{"compound": "EuGa4", "space_group": "#139", "method": "r2SCAN", "logarithmic volume derivative of the magnetic moment": 0.00, "bulk modulus (K) [GPa]": 61.9}